PBE0-D3(BJ)/SMD//B3LYP-D4 with no outer waters gives the aqueous conversion of [RuF3(OH)2(H2O)]²⁻ (octahedral, doublet) to [RuF3(OH)2]²⁻ (square pyramidal, quartet) (stoichiometry completed with H₂O(l)) (remark: not checked against measurements) a standard Gibbs energy change at 25 °C of 19.9 kJ mol⁻¹.